First-principles data

With OFR2, we obtain for the hafnium silicide Hf2Si (I4/mcm) a density of states within about 0.4 eV of the Fermi energy of 0.445 states/eV per atom.
Calculations on a neutral V_Ta center (next to 6 Co and 6 Ru) in Ta2NbRu4Co5 intermetallic (Pm) (24-atom supercell) with DFT (r2SCAN) yield a density of states within about 0.4 eV of the Fermi energy of 1.208 states/eV per atom.
Calculations on a Si_Al center (next to 6 Al, 2 Cu, 2 Ti and 2 W) in Ti2WCuAl8 intermetallic (Amm2) (1 of 24 replaced) with r²SCAN+SOC yield a density of states within about 0.4 eV of the Fermi energy of 0.422 states/eV per atom.
Calculations on a neutral V_Cu center (6-fold site) in LaCu5 intermetallic (F-43m) (24-atom supercell) with hybrid DFT (HSE06) yield a density of states within about 0.4 eV of the Fermi energy of 0.379 states/eV per atom.
With TM, we obtain for a neutral Si vacancy (site 2 of 3) in Ca2TaPt3Si4 (P-4m2) (40-atom cell) a density of states within about 0.4 eV of the Fermi energy of 0.467 states/eV per atom.
Calculations on an Au_Zn center (site 3 of 3) in Sr2Pd3CuZn4 intermetallic (P-4m2) (x_Au = 25%) with r²SCAN+D3(BJ)-ATM yield a density of states within about 0.4 eV of the Fermi energy of 0.324 states/eV per atom.
Calculations on a neutral V_Ca center (8-fold site) in calcium platinum germanide Ca2PtGe2 (C2/m) (30-atom supercell) with DFT-PBEsol yield a density of states within about 0.4 eV of the Fermi energy of 0.481 states/eV per atom.
Calculations on TaWGeSi3 (P4mm) with hybrid DFT (HSE06) yield a density of states within about 0.4 eV of the Fermi energy of 0.189 states/eV per atom.
With DFT-PBEsol, we obtain for Si substituting for Ga in Nb10Ga6C (P-31m) (1 in 12) a density of states within about 0.4 eV of the Fermi energy of 0.522 states/eV per atom.
Calculations on CaLa2Ag6 intermetallic (P6/mmm) with rMS-RPBEl yield a density of states within about 0.4 eV of the Fermi energy of 0.646 states/eV per atom.
Calculations on a neutral Xe interstitial in BaIrP (P213) (48-atom cell) with hybrid DFT (HSE06) yield a density of states within about 0.4 eV of the Fermi energy of 0.224 states/eV per atom.
Calculations on a Sn_In center (next to 4 In and 8 Ti) in Ti5In3 intermetallic (Cmmm) (1 of 12 replaced) with DFT-PBEsol yield a density of states within about 0.4 eV of the Fermi energy of 1.224 states/eV per atom.
Calculations on a Li_Al center in fluorite-type Al2Pt (Fm-3m) (1 of 16 replaced) with DFT (r2SCAN) yield a density of states within about 0.4 eV of the Fermi energy of 0.375 states/eV per atom.
With r²SCAN+rVV10, we obtain for Sc6AsS5 (C2/m) a density of states within about 0.4 eV of the Fermi energy of 0.480 states/eV per atom.
With MS-B86bl, we obtain for Si substituting for Sb in Y6FeSb2 (P-62m) (1 in 6) a density of states within about 0.4 eV of the Fermi energy of 0.935 states/eV per atom, a total spin magnetic moment of the cell of 0.001 μ_B and a largest on-site spin moment of 2.036 μ_B.
Calculations on the yttrium palladium silicide Y2Pd2Si (C2/m) with DFT-PBEsol yield a density of states within about 0.4 eV of the Fermi energy of 0.637 states/eV per atom.